DFT results

Cu9GaAl2 (P4/mmm) by LDA => density of states within about 0.4 eV of the Fermi level 0.275 states/eV per atom
iron metagermanate clinopyroxene (#15), (001) slab, d_slab = 7.5 Å by PBEsol+DMFT => largest lasting moment of a d shell in the paramagnet 3.879 μB, largest instantaneous moment of a d shell 3.896 μB
La₄PdAg₃ (#123), (110) slab, d_slab = 5.3 Å by HSE (remark: doubtful: it includes the strain energy of another functional's geometry) => surface energy 0.76 J/m²
Ru₃Pt₂Ni (#156) by r²SCAN => bulk modulus 290 GPa
In5Ga3Te4Se4 (Cm), sheet, 2 layers by HSE12s (remark: doubtful) => electron affinity 4.11 eV
Zr₂O (#164) by MS-PBEl => density of states within about 0.2 eV of the Fermi level 0.302 states/eV per atom, mean Fermi velocity 5.386 10⁵ m/s
Zr₂Pt₂GaSb (#43), As_Sb defect, on 1 of 4 sublattice sites by HSE => theoretical widest gap near the Fermi level 1.438 eV, theoretical gap between filled and empty levels 1.438 eV
Nb₁₂InSb₃ (#47), In_Nb⁰ defect (site 5 of 5), 32-atom supercell, elemental reference states by r²SCAN => formation energy 1.02 eV
Ga2SiS (I-42d), Ge substituting for Ga, 1 in 20 by GGA-PBEsol => substitution energy 1.25 eV
La₂RhAgBi₄ (#115), Vac_Bi⁰ defect (site 1 of 3), 32-atom supercell, elemental reference states by GGA-PBEsol (remark: doubtful: the cell's symmetry or starting geometry may have kept it from a lower structure) => formation energy 1.26 eV
PdAu2In (P4/mmm), neutral Pd vacancy, 32-atom cell, from the pure elements by LDA (remark: doubtful: it includes the strain energy of another functional's geometry) => formation energy 1.30 eV
CoAl3 (P63/mmc), (0001) surface, 3.7 Å film by HSE => theoretical band gap 0.00 eV